Computed values

Q: What does DFT (r2SCAN) give for Sb2ScAlO6 in No. 160?
A: The ε_s is 13.0.

Task: estimate the DFT (LDA) result for Be4Se3O in P-43m (-2% uniaxial strain along [110]).
Answer: ε_s 9.3

Task: estimate the DFT (r2SCAN) result for Li2SrO2 in No. 164.
Answer: ε_s 11.5

Task: estimate the DFT (r2SCAN) result for CaCdO2 in No. 166.
Answer: ε_s 15.3

Task: estimate the DFT (r2SCAN) result for Mg2CdZnSe4 in No. 8 (-1.6% biaxial strain in the (001) plane).
Answer: ε_s 8.0

Task: estimate the DFT (PBEsol) result for CsHF in No. 12.
Answer: ε_s 6.4

Task: estimate the r²SCAN+D3(BJ)-ATM result for Na2Li2BaP2 in R-3m.
Answer: ε_s 15.1

Q: What does DFT (r2SCAN) give for CaYAgTe3 in No. 63 (remark: doubtful)?
A: The ε_s is 19.6.

Task: estimate the r²SCAN+D4 result for rubidium iodate (RbIO3) in No. 160.
Answer: ε_s 7.4

Task: estimate the DFT (r2SCAN) result for CsRbH4N2 in No. 6.
Answer: ε_s 20.4

Q: What does DFT (r2SCAN) give for calcium indate (CaIn2O4) in No. 227?
A: The ε_s is 9.3.

Q: What does DFT (PBEsol) give for K3WO3F3 in No. 146?
A: The ε_s is 7.0.

Task: estimate the DFT (r2SCAN) result for Li2SiSe3 in No. 9 (on the lattice of Li2SiS3).
Answer: ε_s 6.8

Q: What does DFT (PBEsol) give for Rb2PdH6 in Fm-3m (+1.6% uniaxial strain along [110], other dimensions held)?
A: The ε_s is 6.0.

Task: estimate the DFT (r2SCAN) result for K2AcYSe4 in No. 10.
Answer: ε_s 11.9

Task: estimate the DFT (PBEsol) result for Ba2SrO3 in No. 63.
Answer: ε_s 22.0